{"formula": "Ga7AlP7As", "sg": "Cm", "case": "neutral P vacancy (site 6 of 7), 32-atom cell, from the pure elements", "xc": "PBEsol", "E_f [eV]": 3.17}
{"formula": "tetragonal W3B2", "sg": "P4/mbm", "case": "neutral missing tungsten atom (6-fold site), supercell size: 30 atoms, chemical potential limit: W-rich", "xc": "rev-vdW-DF2", "remark": "doubtful: it includes the strain energy of another functional's geometry", "E_f [eV]": 1.82}
{"formula": "orthorhombic Zn4STe3", "sg": "Amm2", "case": "neutral tellurium self-interstitial, 32-atom supercell, elemental reference states", "xc": "AM05", "remark": "doubtful: it includes the strain energy of another functional's geometry", "E_f [eV]": 1.46}
{"formula": "Al2B2P3Sb", "sg": "R3m", "case": "neutral Sb-on-P antisite (site 3 of 3), 32-atom cell, from the pure elements", "xc": "r²SCAN", "E_f [eV]": 0.51}
{"formula": "rhombohedral NiRuTa2Si2", "sg": "R3m", "case": "neutral missing ruthenium atom, 24-atom supercell, elemental reference states", "xc": "HSE06", "remark": "doubtful: it includes the strain energy of another functional's geometry", "E_f [eV]": 3.30}
{"formula": "tetragonal AlGa4Au3Ca2", "sg": "P-4m2", "case": "neutral missing gallium atom (site 1 of 3), 30-atom supercell, elemental reference states", "xc": "BEEF-vdW", "remark": "doubtful: it includes the strain energy of another functional's geometry", "E_f [eV]": 0.52}
{"formula": "orthorhombic Al3GaP2As2", "sg": "Cmm2", "case": "neutral missing phosphorus atom, 32-atom supercell, elemental reference states", "xc": "HSE06", "remark": "doubtful: it includes the strain energy of another functional's geometry", "E_f [eV]": 4.54}
{"formula": "rhombohedral Al4In4PAs7", "sg": "R3m", "case": "neutral missing indium atom (site 4 of 4), 48-atom supercell, elemental reference states", "xc": "BEEF-vdW", "remark": "doubtful: it includes the strain energy of another functional's geometry", "E_f [eV]": 2.16}
{"formula": "TiSn2PtS8", "sg": "P2/m", "case": "neutral S vacancy (next to 2 Sn and 1 Ti), 24-atom cell, from the pure elements", "xc": "r²SCAN", "remark": "doubtful: it includes the strain energy of another functional's geometry", "E_f [eV]": 1.51}
{"formula": "tetragonal Ti8CO4", "sg": "P-4m2", "case": "neutral missing titanium atom (next to 4 O), 26-atom supercell, elemental reference states", "xc": "HSE06", "remark": "doubtful: it includes the strain energy of another functional's geometry", "E_f [eV]": 1.17}
{"formula": "rhombohedral HfTeH2", "sg": "R3m", "case": "neutral missing hydrogen atom (site 2 of 2), 64-atom supercell, elemental reference states", "xc": "LAK", "remark": "doubtful: it includes the strain energy of another functional's geometry", "E_f [eV]": 0.37}
{"formula": "hexagonal Ni3HfGe2", "sg": "P6_3/mmc", "case": "neutral missing hafnium atom, 36-atom supercell, elemental reference states", "xc": "HSE06", "remark": "doubtful: it includes the strain energy of another functional's geometry", "E_f [eV]": 3.36}
{"formula": "trigonal Al2Ta3Zr3C4", "sg": "P3m1", "case": "neutral missing tantalum atom (site 1 of 3), 36-atom supercell, elemental reference states", "xc": "MACE-MPA-0 (machine-learned potential)", "E_f [eV]": 4.18}
{"formula": "tetragonal La8As5P", "sg": "I-4", "case": "neutral missing arsenic atom (site 2 of 2), 28-atom supercell, elemental reference states", "xc": "vdW-DF3-opt1", "remark": "doubtful: it includes the strain energy of another functional's geometry", "E_f [eV]": 4.06}
{"formula": "hexagonal PbKP", "sg": "P6_3mc", "case": "neutral missing lead atom, 24-atom supercell, elemental reference states", "xc": "PBEsol", "E_f [eV]": 2.53}
{"formula": "Ti3SiN2", "sg": "P63/mmc", "case": "neutral Ti vacancy (3-fold site), 48-atom cell, from the pure elements", "xc": "SevenNet-l3i5 (machine-learned potential)", "E_f [eV]": 3.24}
{"formula": "cubic Rh3ScC", "sg": "Pm-3m", "case": "neutral interstitial boron atom, 35-atom supercell, elemental reference states", "xc": "r²SCAN", "E_f [eV]": 1.66}
{"formula": "MgPd9Cu2", "sg": "P4/mmm", "case": "neutral Cu vacancy, 48-atom cell, from the pure elements", "xc": "PBEsol", "E_f [eV]": 1.61}
{"formula": "BaIn2Sb", "sg": "P4mm", "case": "neutral In-on-Ba antisite, 32-atom cell, from the pure elements", "xc": "r²SCAN", "E_f [eV]": 2.71}
{"formula": "tetragonal FeMo3V4", "sg": "P4/mmm", "case": "neutral missing molybdenum atom (8-fold site), 32-atom supercell, elemental reference states", "xc": "SevenNet-0 (machine-learned potential)", "E_f [eV]": 2.80}
{"formula": "Cd3Zn5S4Se4", "sg": "P3m1", "case": "neutral Se-on-S antisite (site 1 of 4), 48-atom cell, from the pure elements", "xc": "r2SCAN+D3(BJ)", "remark": "doubtful: it includes the strain energy of another functional's geometry", "E_f [eV]": 0.17}
{"formula": "Zr6SnBi2", "sg": "P31m", "case": "neutral Bi-on-Zr antisite (4-fold site), 27-atom cell, from the pure elements", "xc": "PET-MAD-S 1.6 (machine-learned potential)", "E_f [eV]": 2.03}
{"formula": "monoclinic Ge4Si", "sg": "Cm", "case": "neutral missing germanium atom (site 5 of 8), supercell size: 50 atoms, chemical potential limit: Ge-rich", "xc": "r²SCAN", "E_f [eV]": 3.28}
{"formula": "monoclinic InOsCa2O6", "sg": "P2_1/c", "case": "neutral missing oxygen atom (next to 1 Ca, 1 In and 1 Os), 40-atom supercell, elemental reference states", "xc": "LDA", "remark": "not the ground state; doubtful: it includes the strain energy of another functional's geometry", "E_f [eV]": 4.92}